Computed values

ordered Mg0.5Cd0.5Se [Pmn2_1], light: 450, lifetime: 1, gap: G0W0, bands: semilocal; a photovoltaic cell's simulation (drift-diffusion, with G0W0's gap and AMSET on r²SCAN's bands); PCE under a 450 nm laser: 0.00 %
Ni2Mn3O8 [C2/m], start: r²SCAN; spin-polarised G0W0 from r²SCAN; G0W0 quasiparticle energy of the lowest unoccupied d level measured from E_C (r2SCAN start): 0.00 eV